DFT results

Calculations on BaIn (Cmcm) with DFT (r2SCAN) yield a Bader partial charge averaged over Ba sites of 1.06 e and a Bader partial charge averaged over In sites of -1.06 e.

With r2SCAN+rVV10, we obtain for Sn3Bi4 (P-43m) a Bader partial charge averaged over Sn sites of 0.14 e and a Bader partial charge averaged over Bi sites of -0.11 e.

Calculations on Mg3SnTe4 (P2/c) with r2SCAN+rVV10 yield a Bader partial charge averaged over Mg sites of 1.63 e, a Bader partial charge averaged over Sn sites of 0.78 e and a Bader partial charge averaged over Te sites of -1.42 e.

Calculations on Na2USiO6 (P42/m) with DFT (r2SCAN) yield a Bader partial charge averaged over Na sites of 0.90 e, a Bader partial charge averaged over U sites of 3.07 e, a Bader partial charge averaged over Si sites of 3.30 e and a Bader partial charge averaged over O sites of -1.36 e.

With DFT (r2SCAN), we obtain for Ba2TiO4 (I4/mmm) a Bader partial charge averaged over Ba sites of 1.54 e, a Bader partial charge averaged over Ti sites of 2.30 e and a Bader partial charge averaged over O sites of -1.35 e.

Calculations on Y5Mg3 (P4/mmm) with DFT (r2SCAN) yield a Bader partial charge averaged over Y sites of 0.70 e and a Bader partial charge averaged over Mg sites of -1.00 e.

Calculations on LaCuSe2 (P2/m) with r2SCAN+rVV10 yield a Bader partial charge averaged over La sites of 1.77 e, a Bader partial charge averaged over Cu sites of 0.37 e and a Bader partial charge averaged over Se sites of -1.07 e.

Calculations on Sr6ZnOs2O12 (C2/m) with DFT (r2SCAN) yield a Bader partial charge averaged over Sr sites of 1.60 e, a Bader partial charge averaged over Zn sites of 1.38 e, a Bader partial charge averaged over Os sites of 2.29 e and a Bader partial charge averaged over O sites of -1.30 e.

With DFT (r2SCAN), we obtain for ScPd2Zn3 (P6/mmm) a Bader partial charge averaged over Sc sites of 1.64 e, a Bader partial charge averaged over Pd sites of -0.89 e and a Bader partial charge averaged over Zn sites of 0.05 e.

With DFT (r2SCAN), we obtain for Mn4GaSe8 (F-43m) a Bader partial charge averaged over Mn sites of 1.18 e, a Bader partial charge averaged over Ga sites of 1.07 e and a Bader partial charge averaged over Se sites of -0.73 e.

With DFT (r2SCAN), we obtain for Y2NiSb2 (P63/mmc) a Bader partial charge averaged over Y sites of 1.73 e, a Bader partial charge averaged over Ni sites of -0.61 e and a Bader partial charge averaged over Sb sites of -1.42 e.

With DFT (r2SCAN), we obtain for Ti2TaC2 (C2/c) a Bader partial charge averaged over Ti sites of 1.48 e, a Bader partial charge averaged over Ta sites of 1.19 e and a Bader partial charge averaged over C sites of -2.08 e.

Calculations on Na4Mg(SCN)6 (P-31c) with DFT (r2SCAN) yield a Bader partial charge averaged over Na sites of 0.89 e, a Bader partial charge averaged over Mg sites of 1.78 e, a Bader partial charge averaged over C sites of 0.54 e, a Bader partial charge averaged over N sites of -1.50 e and a Bader partial charge averaged over S sites of 0.07 e.

Calculations on Sc8Hf2Zr (C2/m) with DFT (r2SCAN) yield a Bader partial charge averaged over Sc sites of 0.64 e, a Bader partial charge averaged over Hf sites of -1.99 e and a Bader partial charge averaged over Zr sites of -1.08 e.

Calculations on Sr2MnO3Br (P4/nmm) with r2SCAN+U+rVV10 yield a Bader partial charge averaged over Sr sites of 1.57 e, a Bader partial charge averaged over Mn sites of 1.73 e, a Bader partial charge averaged over O sites of -1.37 e and a Bader partial charge averaged over Br sites of -0.78 e.

With DFT (r2SCAN), we obtain for Y3NiAl (Pnma) a Bader partial charge averaged over Y sites of 1.02 e, a Bader partial charge averaged over Ni sites of -2.40 e and a Bader partial charge averaged over Al sites of -0.65 e.